[DFT (LDA)] Ti-Cu compound Ti5Cu (P4/mmm): DOS within ~0.2 eV of EF = 1.158 states/eV per atom
[BEEF-vdW] Ge2SSe2Te (P3m1) (remark: doubtful: it relaxed to a cell whose proportions differ from the given one's by over 8%): DOS within ~0.2 eV of EF = 0.516 states/eV per atom
[DFT-r2SCAN] Sc-Pt-Pd compound ScPtPd2 (P4/mmm): DOS within ~0.2 eV of EF = 0.672 states/eV per atom, average Fermi velocity = 3.932 10⁵ m/s
[DFT-r2SCAN] Ag2Cu2TiTe4 (silver copper titanium telluride) (I-42m), -1.5% biaxial strain parallel to (001): strain energy = 2.346 meV/atom, mean in-plane stress σ∥ (positive = tensile) = -0.958 GPa